Computed values

rev-vdW-DF2 run on BH adlayer on the Pt(111) surface, A = 1.29 nm² (remark: the surface itself rearranges; at best metastable in rev-vdW-DF2) finished: work function of the adsorbate-covered surface at 21.8 per nm² = 4.74 eV, Bader net charge per adsorbed species (mean) at 21.8/nm² = 0.24 e, work function of the adsorbate-covered surface at 22.5 per nm² = 4.67 eV, Bader net charge per adsorbed species (mean) at 22.5/nm² = 0.22 e
r²SCAN+rVV10 run on epitaxial Al film lattice-matched in plane to bare W-terminated WC(0001), 1 ML coverage finished: electronic work function (EWF) = 4.33 eV, nearest-neighbour distance between first-layer atoms and substrate W atoms = 2.80 Å, Bader charge per atom in the first layer = 0.36 e, abs(μ_spin) per atom (Hirshfeld, top layer) = 0.22 μ_B